Simulation summary

Formula	Space group	Theory	Result
V₂Mg₂BaO₈	#148	HSE06 hybrid DFT	calculated lowest direct bandgap 5.41 eV; calculated band gap including spin-orbit coupling 5.32 eV
CoMgBaF₇	#14	r2SCAN+U	calculated lowest direct bandgap 2.67 eV
Ce₃Sb₂N₂	#12	HSE06 hybrid DFT	calculated lowest direct bandgap 0.58 eV; calculated band gap including spin-orbit coupling 0.28 eV; calculated SOC-corrected minimum direct gap 0.44 eV
SrCaMgSbAs	Cmc21	HSE06 hybrid DFT	calculated lowest direct bandgap 1.57 eV; calculated band gap including spin-orbit coupling 1.11 eV; calculated SOC-corrected minimum direct gap 1.48 eV
OsCsOBr₄	#12	HSE06 hybrid DFT	calculated lowest direct bandgap 0.32 eV
C₁₃H₁₂MnN₈	#2	HSE06 hybrid DFT	calculated lowest direct bandgap 1.94 eV
monoclinic TcO₂	-	HSE06 hybrid DFT	calculated lowest direct bandgap 1.83 eV
CaBi2SnO8	Cmmm	HSE06 hybrid DFT	calculated lowest direct bandgap 1.00 eV; calculated band gap including spin-orbit coupling 1.05 eV; calculated SOC-corrected minimum direct gap 1.05 eV